Formula & Space group & Case & Method & Remark & Result \\
\hline
Ag$_4$Al & Immm, no. 71 & - & DFT (PBEsol) & - & minimum optical phonon frequency ω$_{min}$ at the Γ point (imaginary modes negative) 61.33 cm-1 \\
HgHfF$_6$ & R$\bar{3}$, no. 148 & - & DFT (PBEsol) & doubtful & minimum optical phonon frequency ω$_{min}$ at the Γ point (imaginary modes negative) 45.24 cm-1; n$_e$ − n$_o$ 0.011 \\
3R-CuInO$_2$ & - & [11$\bar{2}$0]–[1$\bar{1}$00] shear strain: +3.6% & hybrid DFT (HSE06) & - & minimum optical phonon frequency ω$_{min}$ at the Γ point (imaginary modes negative) 125.2 cm-1 \\
orthorhombic HgO & - & -2% (001) biaxial strain & rVV10 & - & minimum optical phonon frequency ω$_{min}$ at the Γ point (imaginary modes negative) 35.27 cm-1 \\